First-principles data

Formula; Symmetry; System; Functional; Formation energy [eV per atom]
rhombohedral NiZn; R-3m; initial structure: CuPt type; MACE-MPA-0 (machine-learned potential); -0.14